{"formula": "(0001) surface of β-Si₃N₄ with NH₂ and NH coverages of 6.0 and 6.0 nm⁻²", "case": "F atom (in a molecule with no bond to the surface; bonded to H; accepting an H bond from N, donating an H bond to N) of intact adsorbed HF, surface coverage 0.67 nm⁻²", "xc": "HSE06 ΔSCF on r2SCAN+rVV10 geometries", "remark": "its lab check passed, but had no case like this", "F 1s core ionization energy (relative to the vacuum level of the surface with no adsorbate, calibrated using one experimental peak) [eV]": 688.86}
{"formula": "Ru(0001) (clean surface)", "case": "reaction Ta(NtBu)(NMe2)3 → Ta(NtBu)(NMe2)2* + NMe2* (Ta(NtBu)(NMe2)3 = (tert-butylimido)tris(dimethylamido)tantalum), lateral cell area 1.01 nm², under 10 Pa of gas", "xc": "transition-state theory on rev-vdW-DF2//r2SCAN+rVV10", "remark": "this method missed its lab check on sticking probabilities; crowded by its periodic images", "log10 of the first-order rate constant for reaction of the adsorbed species, in s⁻¹, at 250 °C": 9.7}